Simulation summary

Q: What does HSE06+SOC give for holes in C8H7CuO2S (space group Pc)?
A: The highest power factor normalised by the relaxation time at 300 K is 4.0 ×10¹⁰ W/(m K² s), the highest power factor normalised by the relaxation time at 600 K is 7.6 ×10¹⁰ W/(m K² s) and the highest power factor normalised by the relaxation time at 900 K is 11 ×10¹⁰ W/(m K² s).

Task: estimate the r²SCAN result for the 193Ir Mössbauer spectrum of CaCd$_{2}$IrO$_{6}$ (space group No. 14).
Answer: QS(Ir) -1.82 mm/s, V$_{zz}$ at the Ir nucleus -10.5 ×10²¹ V/m² and (V$_{xx}$ − V$_{yy}$)/V$_{zz}$ at the Ir site 0.88

Q: What does r²SCAN+SOC give for Mn$_{4}$AlSiC$_{2}$ (space group No. 187)?
A: The MCA constant is 0.51 MJ/m³ and the MCA energy is 0.069 meV per magnetic atom.

Task: estimate the r²SCAN result for CaPt$_{6}$B$_{4}$ (space group No. 164).
Answer: V$_{zz}$ at the Pt nucleus 26.5 ×10²¹ V/m² and (V$_{xx}$ − V$_{yy}$)/V$_{zz}$ at the Pt site 0.18

Task: estimate the r²SCAN result for Ba$_{2}$Pd$_{3}$PtSn$_{4}$ (space group No. 115).
Answer: V$_{zz}$ at the Pt nucleus 10.1 ×10²¹ V/m² and (V$_{xx}$ − V$_{yy}$)/V$_{zz}$ at the Pt site 0.00

Task: estimate the r²SCAN+rVV10 result for the 197Au Mössbauer spectrum of MnAuSe$_{2}$ (space group No. 72).
Answer: QS(Au) -4.33 mm/s, V$_{zz}$ at the Au nucleus -40.0 ×10²¹ V/m² and (V$_{xx}$ − V$_{yy}$)/V$_{zz}$ at the Au site 0.37

Q: What does r²SCAN give for TiNi2Ir (space group P4/mmm)?
A: The spin wave stiffness D is 1080 meV Å² and the exchange stiffness constant is 5.5 pJ/m.

Q: What does r²SCAN with HSE06 band edges give for Tm on Nb's site in Nb2MoO8 (space group P1) (site 1a at 0.37 0.13 0.26) (remark: 4f levels left out)?
A: The (2+/+) thermodynamic transition level above the valence band edge is 0.50 eV.